Computed values

formula & symmetry & method & result & expt. \\
\hline
MgCdZn$_2$Te$_4$ & I-42m & r2SCAN+rVV10 & r2SCAN full-QHA average linear CTE at 300 K 7.2 10⁻⁶/K; percentage of the positive CTE contribution offset by negative-Grüneisen modes at 300 K (r2SCAN) 28 % & - \\
GdNi$_3$Al$_9$ & R32 & DFT-r2SCAN & r2SCAN full-QHA average linear CTE at 300 K 10.3 10⁻⁶/K; percentage of the positive CTE contribution offset by negative-Grüneisen modes at 300 K (r2SCAN) 0.00 % & - \\
Ni$_2$PdP & Cmcm & DFT-r2SCAN & r2SCAN full-QHA average linear CTE at 300 K 13.5 10⁻⁶/K; percentage of the positive CTE contribution offset by negative-Grüneisen modes at 300 K (r2SCAN) 0.00 % & - \\
ScZr3N4 & Pm-3m & DFT-r2SCAN & r2SCAN full-QHA average linear CTE at 300 K 6.8 10⁻⁶/K; percentage of the positive CTE contribution offset by negative-Grüneisen modes at 300 K (r2SCAN) 0.00 % & - \\
L12 Ni3Ge & Pm-3m & DFT-r2SCAN & r2SCAN full-QHA average linear CTE at 300 K 13.2 10⁻⁶/K; percentage of the positive CTE contribution offset by negative-Grüneisen modes at 300 K (r2SCAN) 0.00 % & - \\
calcium ferrite-type CaAl$_2$O$_4$ & Pnma & DFT-r2SCAN & r2SCAN full-QHA average linear CTE at 300 K 8.4 10⁻⁶/K; percentage of the positive CTE contribution offset by negative-Grüneisen modes at 300 K (r2SCAN) 0.00 %; lowest principal thermal expansivity at 300 K from r²SCAN 6.8 10⁻⁶/K; largest principal value of the r²SCAN thermal expansion tensor at 300 K 10.1 10⁻⁶/K & CaAl2O4 (P21/c): linear thermal expansion coefficient 6.5 10⁻⁶/K (273 to 1073 K) \\
MnGe & P213 & DFT-r2SCAN & r2SCAN full-QHA average linear CTE at 300 K 32.5 10⁻⁶/K; percentage of the positive CTE contribution offset by negative-Grüneisen modes at 300 K (r2SCAN) 0.00 % & - \\
delafossite YCuO2 & R-3m & DFT-r2SCAN & r2SCAN full-QHA average linear CTE at 300 K 2.4 10⁻⁶/K; percentage of the positive CTE contribution offset by negative-Grüneisen modes at 300 K (r2SCAN) 58 % & - \\
TiO & P-62m & DFT-r2SCAN & r2SCAN full-QHA average linear CTE at 300 K 6.9 10⁻⁶/K; percentage of the positive CTE contribution offset by negative-Grüneisen modes at 300 K (r2SCAN) 0.00 % & TiO (phase not stated): linear thermal expansion coefficient 7.6 10⁻⁶/K \\
scheelite-type LiBiF$_4$ & - & r2SCAN+rVV10 & r2SCAN full-QHA average linear CTE at 300 K 15.4 10⁻⁶/K; percentage of the positive CTE contribution offset by negative-Grüneisen modes at 300 K (r2SCAN) 2 % & - \\
NaNbO$_2$ & P6$_3$/mmc & r2SCAN+rVV10 & r2SCAN full-QHA average linear CTE at 300 K 9.2 10⁻⁶/K; percentage of the positive CTE contribution offset by negative-Grüneisen modes at 300 K (r2SCAN) 0.00 %; lowest principal thermal expansivity at 300 K from r²SCAN 6.5 10⁻⁶/K; largest principal value of the r²SCAN thermal expansion tensor at 300 K 13.6 10⁻⁶/K & - \\
sibirskite (CaBO$_2$(OH)) & - & DFT-r2SCAN & r2SCAN full-QHA average linear CTE at 300 K 9.8 10⁻⁶/K; percentage of the positive CTE contribution offset by negative-Grüneisen modes at 300 K (r2SCAN) 8 % & - \\
AgGaTe2 & I-42d & DFT-r2SCAN & r2SCAN full-QHA average linear CTE at 300 K 9.6 10⁻⁶/K; percentage of the positive CTE contribution offset by negative-Grüneisen modes at 300 K (r2SCAN) 17 % & linear thermal expansion coefficient 9.12 10⁻⁶/K (chalcopyrite, 301 K, average over axes, X-ray powder diffraction) \\
CaCd$_2$As$_2$ & P-3m1 & r2SCAN+rVV10 & r2SCAN full-QHA average linear CTE at 300 K 15.3 10⁻⁶/K; percentage of the positive CTE contribution offset by negative-Grüneisen modes at 300 K (r2SCAN) 0.00 % & - \\
CuAlTeSe & Cc & r2SCAN+rVV10 & r2SCAN full-QHA average linear CTE at 300 K 8.7 10⁻⁶/K; percentage of the positive CTE contribution offset by negative-Grüneisen modes at 300 K (r2SCAN) 10 % & - \\
Th$_2$C$_2$As & C2/c & DFT-r2SCAN & r2SCAN full-QHA average linear CTE at 300 K 6.5 10⁻⁶/K; percentage of the positive CTE contribution offset by negative-Grüneisen modes at 300 K (r2SCAN) 0.00 % & - \\
Ca$_2$ZrTiSi$_2$O$_{10}$ & P-1 & DFT-r2SCAN & r2SCAN full-QHA average linear CTE at 300 K 6.7 10⁻⁶/K; percentage of the positive CTE contribution offset by negative-Grüneisen modes at 300 K (r2SCAN) 1 % & - \\